Within r²SCAN+rVV10, a polar Pca2_1 ZrO2(001) slab between the (111) faces of two silver electrodes shorted together (8 cation layers thick, fcc Ag strained to match the film, abrupt interfaces, single domain, polarization referenced to cubic fluorite) (remark: not checked against measurements; the electrode is strained by up to 5.3%) is found to have an out-of-plane electric field E_film (negative if opposed to the polarization P) of -0.5 MV/cm.
gaseous ZrCl(NH2)⁻ (anion of: amidochlorozirconium) was studied in ωB97M-V//ωB97X-D3(BJ), where its 2S+1 (ground state) equals 2.
the dissociation of Ta(NH3)F4* into Ta(NH3)F3* and F* on N-terminated ε-TaN(10-11) was studied in harmonic transition-state theory on RPBE//rev-vdW-DF2 (remark: the barrier may be too low, as DFT didn't follow the whole path), where its log10(kf/s⁻¹) at 200 °C equals 12.0, its log10(kf/s⁻¹) at 300 °C equals 12.2, its log10(kf/s⁻¹) at 400 °C equals 12.3 and its base-10 logarithm of the per-site reverse rate constant in s⁻¹ at 300 °C and unit coverages equals 7.9.
Within DFT-PBEsol, In at the Cu/β-Si3N4 coincidence phase boundary, (111) plane of Cu against (0001) plane of β-Si3N4 (1 solute per 0.50 nm², 9:1 surface unit cell match, twist angle 0°, Si3N4 strain -0.3% and -0.3%) (remark: not checked against measurements; an idealized interface, with no sites tried inside the Si3N4) is found to have a segregation energy at the most stable site, relative to a substitutional site in bulk Cu (negative = favorable segregation) of -0.43 eV.
Within transition-state theory on rev-vdW-DF2//r²SCAN+rVV10, the reaction Si3H8(g) → SiH(SiH3)2* + H* (dissociative adsorption) at the two atoms of one dimer (bare Si and bare Si) on clean Si(001)-2×1 (2.36 nm² cell) (remark: r2SCAN+rVV10 missed its lab check on barriers) is found to have a log10 k_ads→TS (k in s⁻¹) at 800 °C of 10.9 and a log10 k_ads→TS (k in s⁻¹) at 1000 °C of 11.2.
Within RPBE//rev-vdW-DF2, C2H6_ads → 2 CH3_ads on TiSi(210) (Si termination, b < c < a) (remark: the reactant is unbound in this method, so this means little) is found to have an Ea from the adsorbed reactant of 2.85 eV.
Br⁻ formation from gaseous CoOBr2 by electron-induced ion-pair dissociation, leaving a rearranged CoOBr⁺ fragment was studied in ωB97M-V//ωB97X-D3(BJ) (remark: not checked against measurements; unsure, as CCSD(T) disagrees), where its thermochemical threshold Eth(0 K) equals 7.75 eV.
Within rev-vdW-DF2, substitutional Ag at the Ti site 4.0 Å below the Al-terminated Al3Ti(110) surface (remark: this method missed its lab check on pure metals) is found to have a formation energy of substitutional Ag on the Ti site (referenced to the elemental solids) of 1.45 eV.
the MoO2Cl⁺ + Br dissociation pathway of isolated MoO2ClBr⁺ was studied in ωB97M-V//ωB97X-D3(BJ) (remark: not checked against measurements), where its 0 K dissociation energy equals 1.71 eV.
Within r²SCAN+rVV10, the band of the antisymmetric C-H stretch of CH3 bonded to Si (4 modes per cell) at the reacting site after the step O-H* + SiMe3(NMe2) → O-SiMe2(NMe2)* + CH4 on amorphous SiO2 with a surface OH density of 4.1 nm⁻² (cell area 1.5 nm²) (remark: such values missed their lab check in r2SCAN+rVV10; one small patch, and a learned potential made the glass; noisy force constants; the product may have lower forms) is found to have a minimum harmonic wavenumber among the band's modes of 3101 1/cm and a ν̃_harm of the band's highest-wavenumber component of 3118 1/cm.
YGa2 (P6/mmm) (r2SCAN structure) was studied in DFT-PBEsol (remark: the lattice has imaginary phonons at 295 K in one or more functionals), where its Sharvin conductance per unit area through the (0001) plane equals 0.432 ×10¹⁵ S/m², its Sharvin conductance per unit area through the (10-10) plane equals 0.522 ×10¹⁵ S/m², its Sharvin conductance per unit area through the (11-20) plane equals 0.523 ×10¹⁵ S/m² and its Sharvin conductance per unit area through the (10-11) plane equals 0.509 ×10¹⁵ S/m².
gaseous Zr(MeCp)2Me(OMe) was studied in PBE0-D3(BJ), where its dipole moment equals 1.72 D, its highest occupied molecular orbital (HOMO) energy equals -6.19 eV, its calculated frontier orbital energy gap equals 5.75 eV, its zero-point vibrational energy (ZPVE) equals 790.4 kJ/mol, its S⦵(298 K) equals 577 J/(mol K) and its harmonic wavenumber of the most intense infrared absorption equals 1215 1/cm.
Within HSE06 on r²SCAN geometries, an O atom (bonded to 1 In and 3 Zn; 3.09 Å from the defect) at an O vacancy holding one H (charge +1; as H on metal; the missing O was bonded to 1 In and 3 Zn; nearest metals Zn at 1.7 Å, In at 2.1 Å, Zn at 2.2 Å, Zn at 2.5 Å and Zn at 3.1 Å) in a-In-Zn-O (cation ratio In:Zn = 1:3) (remark: such values missed their lab check; a learned potential made the glass) is found to have a ¹⁷O QCC (C_Q) of 2.26 MHz.
An O atom (bonded to 1 In, 1 Ga and 2 Zn; 3.27 Å from the defect) at an O vacancy (charge 0; the missing O was bonded to 1 In, 1 Ga and 1 Zn; nearest metals Ga at 1.5 Å, In at 1.9 Å, Zn at 2.5 Å, Ga at 3.4 Å and Zn at 3.5 Å) in amorphous oxide with a metal composition of In:Ga:Zn = 2:1:1 was studied in LAK on r²SCAN geometries (remark: such values missed their lab check; a learned potential made the glass), where its ¹⁷O QCC (C_Q) equals 3.50 MHz.
Within DFT-PBEsol, an isolated 1.2 nm thick (110) slab of CoAl (cobalt monoaluminide) (Pm-3m) (6 layers of atoms, upper face decorated with ordered hydrogen adatoms (8.9 nm⁻²), J ∥ [001], T = 300 K, decomposed by projected weight in spheres around the atoms) is found to have a fraction of the ballistic conductance carried by the adsorbed H atoms of 0.2 %, a relative contribution of atomic layer 1 from the top (aluminum and cobalt) to the ballistic conductance of 21.5 %, a relative contribution of atomic layer 2 from the top (aluminum and cobalt) to the ballistic conductance of 9.0 %, a relative contribution of atomic layer 3 from the top (aluminum and cobalt) to the ballistic conductance of 9.2 %, a relative contribution of atomic layer 4 from the top (aluminum and cobalt) to the ballistic conductance of 11.2 % and a relative contribution of atomic layer 5 from the top (aluminum and cobalt) to the ballistic conductance of 15.3 %.
Within vdW-DF2, H2O adsorbed on the bare W2N(001) surface (tetragonal, β-Mo2N structure) (adsorbed as the whole molecule, 0.68 per square nanometre) (remark: the same calculation in r2SCAN+rVV10 missed its lab check; the surface is metastable, as it has a lower form) is found to have an adsorption energy, defined as E(adsorbate/surface) − E(surface) − E(free adsorbate) of -0.79 eV.